Task: estimate the DFT-PBEsol result for Be on Co's site in hcp Co (P63/mmc).
Answer: local moment on the solute -0.1 μB and change in the total moment from the defect -2.3 μB